DFT results

- VWC (space group Pmn21): PET-OMAD-S (machine-learned potential) lowest optical phonon frequency at Γ (imaginary shown as negative) 122.6 cm-1
- Hf5C2N3 (space group #166): GGA-PBE lowest optical phonon frequency at Γ (imaginary shown as negative) 74.87 cm-1
- NbMnAs2 (space group #164): MACE-MPA-0 (machine-learned potential) lowest optical phonon frequency at Γ (imaginary shown as negative) 161.5 cm-1
- GaCuS2 (space group #156): GGA-PBEsol lowest optical phonon frequency at Γ (imaginary shown as negative) 57.27 cm-1
- Bi4AsTe4Cl (space group #12): MACE-MPA-0+D3(BJ) (machine-learned potential) lowest optical phonon frequency at Γ (imaginary shown as negative) 30.76 cm-1
- RbCsH2 (space group #166): MACE-MPA-0 (machine-learned potential) lowest optical phonon frequency at Γ (imaginary shown as negative) 44.78 cm-1
- HfZr4N5 (space group I4/m): GGA-PBEsol lowest optical phonon frequency at Γ (imaginary shown as negative) 139.0 cm-1
- AlGa2As2Sb (space group #156): GGA-PBE lowest optical phonon frequency at Γ (imaginary shown as negative) 45.36 cm-1
- Ti4CS (space group #119): PET-OMat-S (machine-learned potential) lowest optical phonon frequency at Γ (imaginary shown as negative) 121.4 cm-1
- YScN2 (space group C2/m): GGA-PBE lowest optical phonon frequency at Γ (imaginary shown as negative) 85.09 cm-1
- In6Te3Se2S (space group #8): PET-OMat-S+D3(BJ) (machine-learned potential) lowest optical phonon frequency at Γ (imaginary shown as negative) 28.52 cm-1
- Si3Ge2Sn (space group #156): MACE-MPA-0 (machine-learned potential) lowest optical phonon frequency at Γ (imaginary shown as negative) 60.77 cm-1